Computed values

HISS predicts that Mo_i in GaN (total magnetic moment 2 μB for q = +2 and 1 μB for q = +1) (remark: the carrier changes its orbital on the way; such barriers missed their lab check, and real ones can be far lower) has a classical electron-capture energy barrier from the crossing of the configuration-coordinate curves, initial charge +2 of 0.11 eV, a Marcus electron-capture barrier, q = +2 of 0.08 eV and a non-radiative hole-capture barrier by Marcus theory, starting from charge state +1 of 1.58 eV.

DFT-r2SCAN predicts that v_Hf in o-HfO2 [Pca2_1, #29] (net magnetization 0 μB (q = -2), 1 μB (q = -3), metastable geometry for q = -3) (remark: one charge is never the lowest (negative U); one vibration describes it poorly; from an extrapolated curve; such barriers missed their lab check, and real ones can be far lower) has a classical electron-capture energy barrier from the crossing of the configuration-coordinate curves, initial charge -2 of 0.03 eV and a classical hole-capture energy barrier from the crossing of the configuration-coordinate curves, initial charge -3 of 0.18 eV.

HISS gives C_O in low quartz (SiO2) (net magnetization 1 μB (q = +1), 2 μB (q = 0), metastable geometry for q = 0) (remark: one charge is never the lowest (negative U); one vibration describes it poorly; from an extrapolated curve; such barriers missed their lab check, and real ones can be far lower) a classical electron-capture energy barrier from the crossing of the configuration-coordinate curves, initial charge +1 of 0.00 eV, a Marcus electron-capture barrier, q = +1 of 0.01 eV and a non-radiative hole-capture barrier by Marcus theory, starting from charge state 0 of 0.61 eV.

DFT-r2SCAN gives the H_i-O_i complex in β-Si3N4 (net magnetization 1 μB (q = -2), 0 μB (q = -3), metastable geometry for q = -2) (remark: one charge is never the lowest (negative U); the pair isn't bound at some charges; the carrier changes its orbital on the way; such barriers missed their lab check, and real ones can be far lower) a classical electron-capture energy barrier from the crossing of the configuration-coordinate curves, initial charge -2 of 0.24 eV, a Marcus electron-capture barrier, q = -2 of 0.48 eV and a non-radiative hole-capture barrier by Marcus theory, starting from charge state -3 of 0.12 eV.

DFT-HSE06 predicts that a vacancy of In next to a vacancy of O in InGaZnO4 [P2/m] (with its cations ordered, on the In site with 6 O neighbours at a mean 2.19 Å and the O site with 3 In + 1 Zn neighbours at a mean 2.12 Å, net spin 2 μB at charge +1 and 1 μB at charge 0) (remark: one charge is never the lowest (negative U); the carrier changes its orbital on the way; such barriers missed their lab check, and real ones can be far lower) has a classical hole-capture energy barrier from the crossing of the configuration-coordinate curves, initial charge 0 of 0.12 eV.

DFT-HSE06 gives Mo_i in Si (total magnetic moment 1 μB for q = +1 and 0 μB for q = 0) (remark: from an extrapolated curve; such barriers missed their lab check, and real ones can be far lower) a classical hole-capture energy barrier from the crossing of the configuration-coordinate curves, initial charge 0 of 0.16 eV.

DFT-r2SCAN gives v_Si in 4H-SiC (Si(h) site, total magnetization 2 μ_B (q = 0) and 3 μ_B (q = -1), metastable structure at q = 0) (remark: may be a broken-symmetry spin state; such barriers missed their lab check, and real ones can be far lower) a classical hole-capture energy barrier from the crossing of the configuration-coordinate curves, initial charge -1 of 0.50 eV and a non-radiative hole-capture barrier by Marcus theory, starting from charge state -1 of 0.46 eV.